First-principles data

tetragonal Hf₂ZrRh (P4/mmm, No. 123) by SevenNet-0 (machine-learned potential) → heat of formation -0.46 eV/atom